At the DFT (r2SCAN) level, an interstitial F atom (Fᵢ) in Ti₄N₅ (space group I4/m, no. 87) shows a total magnetic moment of the cell with one extra F atom relative to the pristine cell of 0.00 μ_B.
At the DFT (r2SCAN) level, SrGa₂Al₂ (space group I4/mmm, no. 139) shows an average energy of a set of vacancies of 0.97 eV.
At the r2SCANh level, Ti₁₅WS₃₂ (space group R-3m, no. 166) (without spin polarization) shows a volume per atom of 19.5 A^3/atom.
At the hybrid DFT (HSE06) level, LiYS₂ (space group R-3m, no. 166) shows a calculated Eg of 2.84 eV.